First-principles data

## reaction cymene* → cyclo[C(CH(CH3)2)CHCHC(CH2)CHCH]* + H* on Ru(0001), cymene: p-cymene
r²SCAN+rVV10//rev-vdW-DF2 results
remark: the same calculation in rev-vdW-DF2 missed its lab check
forward barrier E_a,fwd, referenced to the adsorbed reactant: 0.23 eV
E_TS − E(gas-phase reactant): -3.02 eV

## surface decomposition of Mo(CH₃NCH₂)* to Mo* + CH₃NCH₂* over Mo(111)
optB88-vdW//rev-vdW-DF2 results
remark: the same calculation in rev-vdW-DF2 missed its lab check
forward barrier E_a,fwd, referenced to the adsorbed reactant: 0.61 eV

## conversion of the ring species cyclo[CH(CH₃)CH₂CH₂CH₂CH₂]* to cyclo[C(CH₃)CH₂CH₂CH₂CH₂]* with release of H* onto Rh(111)
rev-vdW-DF2 results
remark: this method missed its lab check
forward barrier E_a,fwd, referenced to the adsorbed reactant: 0.78 eV
E_TS − E(gas-phase reactant): 0.00 eV

## SiH₃F_ads → SiH₃_ads + F_ads step on the Ru/Si-terminated surface of CsCl-type RuSi(110)
r²SCAN+rVV10//rev-vdW-DF2 results
remark: the same calculation in rev-vdW-DF2 missed its lab check; it probably has a faster way to split
forward barrier E_a,fwd, referenced to the adsorbed reactant: 1.15 eV
E_TS − E(gas-phase reactant): -0.77 eV

## formation of Al(N(CH₃)₂)* and F* from Al(N(CH₃)₂)F* on the Al-terminated (110) facet of Al₃Ta
RPBE//rev-vdW-DF2 results
forward barrier E_a,fwd, referenced to the adsorbed reactant: 0.89 eV

## CH₂CHC(ads) → CHCHC(ads) + H(ads) on tetragonal MoSi₂(110) (Mo/Si termination)
RPBE//rev-vdW-DF2 results
forward barrier E_a,fwd, referenced to the adsorbed reactant: 1.21 eV

## reaction HMe-amd* → Me-amd* + H* on Ir(111), HMe-amd: N,N'-dimethylacetamidine, Me-amd: N,N'-dimethylacetamidinate
r²SCAN+rVV10//rev-vdW-DF2 results
remark: the same calculation in rev-vdW-DF2 missed its lab check
forward barrier E_a,fwd, referenced to the adsorbed reactant: 0.70 eV
E_TS − E(gas-phase reactant): -1.94 eV